Simulation summary

Calculations on a short-circuited Mo(110)/Hf₀.₅Zr₀.₅O₂(001)/Mo(110) capacitor with a polar Pca2_1 film (8 cation planes thick, ordered alloy, bcc Mo strained to fit the film, abrupt single-domain model, polarization counted from cubic fluorite, with 1/2 O added and 1/2 H added for each outermost cation at its top interface, polarized toward the top interface) with PBEsol with a finer k-mesh on r2SCAN+rVV10 geometries (remark: not checked against measurements; includes any change in the interface's reconstruction) yield an energy change from the stoichiometric interface (relative to O2 and H2 at 0 K, uncorrected) of -4.51 eV per OH added. With RPBE on r2SCAN+rVV10 geometries, we obtain for a short-circuited W(110)/Hf₀.₅Zr₀.₅O₂(001)/W(110) capacitor with a polar Pca2_1 film (8 cation planes thick, ordered alloy, bcc W strained to fit the film, abrupt single-domain model, polarization counted from cubic fluorite, with 1/2 O added and 1/2 H added for each outermost cation at its top interface, polarized toward the top interface) (remark: not checked against measurements; includes any change in the interface's reconstruction) an energy change from the stoichiometric interface (relative to O2 and H2 at 0 K, uncorrected) of -3.46 eV per OH added.